DFT results

When hexagonal Mn3YB2 (P6/mmm) is calculated with r²SCAN, the magnetic moment is 1.13 Bohr magnetons per atom.
When tetragonal NiAg2F6 (I-4) is calculated with r2SCAN+U, the magnetic moment is 0.00 Bohr magnetons per atom.
We ran r²SCAN on monoclinic Lu2NaNF4 (C2/c) and found that its magnetic moment is 0.00 Bohr magnetons per atom.
When KRuF6 (R-3m) is calculated with r²SCAN, the magnetic moment is 0.00 Bohr magnetons per atom.
We ran HSE on rhombohedral cobalt(III) oxyhydroxide (R-3m) and found that its magnetic moment is 0.00 Bohr magnetons per atom.
When monoclinic ferric antimonate (P21/c) is calculated with r2SCAN+rVV10, the magnetic moment is 0.00 Bohr magnetons per atom.
We ran r²SCAN on trigonal MgEu2F6 (P-3m1) and found that its magnetic moment is 1.56 Bohr magnetons per atom.
When rhombohedral Ag2Na2KF5 (R-3m) is calculated with r2SCAN+U, the magnetic moment is 0.00 Bohr magnetons per atom.
We ran r²SCAN on triclinic Ba2H5P3O9 (P1) and found that its magnetic moment is 0.00 Bohr magnetons per atom.
When monoclinic PtICl (Pc) is calculated with r2SCAN+D4, the magnetic moment is 0.00 Bohr magnetons per atom.
We ran r2SCAN+U on hexagonal MnCs2TeO6 (P-6m2) and found that its magnetic moment is 0.00 Bohr magnetons per atom.
When CeYCSe (R3m) is calculated with GGA-PBE, the magnetic moment is 0.14 Bohr magnetons per atom.
We ran r²SCAN on Ca2ScRuO6 (P21/c) and found that its magnetic moment is 0.00 Bohr magnetons per atom.
When monoclinic VCrLa2O6 (P21/c) is calculated with r2SCAN+rVV10, the magnetic moment is 0.10 Bohr magnetons per atom.
We ran r²SCAN on monoclinic MgTi2O10As2 (P21/c) and found that its magnetic moment is 0.00 Bohr magnetons per atom.
We ran r2SCAN+U on monoclinic GaFeLi2O4 (P2/m) and found that its magnetic moment is 0.00 Bohr magnetons per atom.